When Cd2 Cu3 Ga1 (space group P63/mmc) is calculated with DFT (r2SCAN), the crystallographic density D_x is 9.055 g/cm^3, the nearest-neighbor distance averaged over all atoms is 2.600 Å, the unit cell dimension a is 5.119 Å, the c is 7.840 Å and the average distance between Cd and its 16 nearest neighbours is 2.970 Å.